GGA-PBE gives PtFe2 (C2/m) an average nearest-neighbor distance at the 12-coordinate Fe site of 2.658 angstrom.